Calculated properties

Within DFT-PBEsol, a (010)-oriented film of AlAgTe2 (approximately 9 Å thick, {110} in cubic notation) is found to have an EA of 4.1 eV. P at the O position (site 2 of 2) in TlC4O2F2 in P-1 (P doping level: 12.5%) was studied in DFT-r2SCAN, where its total spin moment ms of the cell equals 1 μ_B and its largest local spin magnetic moment μ_spin equals 0.320 μ_B. Within DFT-r2SCAN, Sb substituting for Rh in Nb3Rh in Pm-3n (1 in 8) is found to have a lattice parameter a of 5.165 angstrom, a mean dopant–neighbour distance over the 12 closest atoms of 2.909 angstrom and a change in average atomic volume of 0.932 %. Ni at the Cu position in CuAuBa2As2 in P-6m2 (1-in-4 replacement) was studied in DFT-r2SCAN, where its lattice parameter a equals 4.440 angstrom, its lattice parameter c equals 9.256 angstrom, its mean dopant–neighbour distance over the 3 closest atoms equals 2.521 angstrom and its change in average atomic volume equals -0.591 %. La2SbSe in R-3m was studied in DFT-r2SCAN, where its formation energy per atom equals -1.9 eV per atom. Within DFT-r2SCAN, a (001)-oriented film of Ga2AuBa (~14 Å thick, indexed on the ordered crystal's axes) is found to have a density of states within about 0.2 eV of the Fermi energy of 0.536 states/eV per atom. NiRu3Zr2Si2Ge in Amm2 was studied in WC (remark: doubtful: it includes the strain energy of another functional's geometry), where its formation energy per atom equals -0.6 eV per atom. Within DFT-r2SCAN, CoNb4As(101) surface in P4/mcc (thickness t = 7.8 Å) is found to have a surface energy of 2.2 J/m². Ti3Cu4In in P4/mmm was studied in PBEsol+DMFT, where its largest persistent d-electron local moment in the paramagnet equals 0.718 μ_B and its instantaneous d-shell moment (maximum over sites) equals 1.756 μ_B. SnPt3SeS7 in P1 was studied in r2SCAN+D3(BJ), where its lattice parameter a equals 3.592 angstrom, its unit-cell parameter b equals 6.212 angstrom and its lattice parameter c equals 11.40 angstrom. Nb2Ti2C3 in C2/m was studied in DFT-PBEsol, where its density of states within about 0.2 eV of the Fermi energy equals 0.380 states/eV per atom, its Hill shear modulus equals 135.3 GPa, its Young's modulus (Voigt–Reuss–Hill average) equals 338.1 GPa, its ν_VRH equals 0.249, its longitudinal sound velocity vl (polycrystalline) equals 7.956 km s⁻¹ and its transverse acoustic velocity vT in polycrystalline form equals 4.598 km s⁻¹. Within DFT-r2SCAN, Y3La3PSb5 in P1 is found to have a V/N of 31 Å³/atom. Within r2SCAN+SOC, ZnBa2(110) surface in I4/mmm (thickness t = 5.7 Å) (remark: doubtful: it includes the strain energy of another functional's geometry) is found to have a surface energy of 0.4 J/m². As at the Ge position (site 1 of 2) in ordered La4Ge2.5Sn0.5 in I-4 (1-in-10 replacement) was studied in DFT-r2SCAN, where its density of states within about 0.4 eV of the Fermi energy equals 0.548 states/eV per atom. S substituting for O in NiRh2O4 in I41/amd (1 in 16) was studied in DFT-r2SCAN, where its density of states within about 0.4 eV of the Fermi energy equals 0.128 states/eV per atom, its spin polarization near the Fermi level equals -40.52 %, its total spin moment ms of the cell equals 8 μ_B and its largest local spin magnetic moment μ_spin equals 1.577 μ_B. Cu5Ag2(100) surface in I4/mmm (thickness t = 5.5 Å) was studied in BLYP (remark: doubtful: it includes the strain energy of another functional's geometry), where its surface energy equals 1.0 J/m². Within DFT-PBEsol, AlCo8(001) surface in I4/mmm (thickness t = 3.5 Å) is found to have a calculated energy gap of 0.0 eV. N at the O position (site 2 of 4) in JBW zeolite SiO2 (1-in-24 replacement) was studied in BLYP, where its total spin moment ms of the cell equals 1 μ_B and its largest local spin magnetic moment μ_spin equals 0.540 μ_B. Hg at the In position in AlIn2N2As in Imm2 (1-in-10 replacement) was studied in DFT-PBEsol, where its density of states within about 0.4 eV of the Fermi energy equals 0.086 states/eV per atom. Within DFT-r2SCAN, BaScIrO6 in P312 is found to have a calculated energy gap of 0.0 eV. Si at the P position (next to 2 Al and 2 B) in Al3BP3As in Pmm2 (1-in-12 replacement) was studied in r2SCAN+D3(BJ)-ATM (remark: doubtful: it includes the strain energy of another functional's geometry), where its substitution energy equals 1.8 eV. Within HISS, In2S3(010) surface in Fddd (thickness t = 8.0 Å) is found to have an EA of 4.7 eV. A neutral Al-on-Ir antisite (next to 4 Al and 8 Ir) in Ir6InAl in P4/mmm (32-atom cell) was studied in vdW-DF3-opt1, where its density of states within about 0.4 eV of the Fermi energy equals 0.961 states/eV per atom. Fe2Pd5Pt in I4/mmm was studied in DFT-PBEsol, where its density of states within about 0.4 eV of the Fermi energy equals 1.062 states/eV per atom, its spin polarization near the Fermi level equals -48.00 %, its largest local spin magnetic moment μ_spin equals 3.232 μ_B, its magnetocrystalline anisotropy energy (MAE, easy axis positive) equals 0.101 meV atom⁻¹, its E_MCA/V (easy axis positive) equals 1.158 MJ/m³ and its orbital contribution to the magnetic moment of the most magnetic element equals 0.081 μ_B.